1. α-Al2O3 (R-3c), C on Al's site, charge -1, C3 symmetry: PBEsol at r2SCAN's lattice (remark: further local modes may be missing) average C–O bond length over 3 bonds to the defect C 1.494 Å
2. quartz (silica) (P3$_2$21, #154), carbon-on-silicon substitution, C1 geometry, q = +1: HSE06 at r2SCAN's lattice average C–O bond length over 3 bonds to the defect C 1.274 Å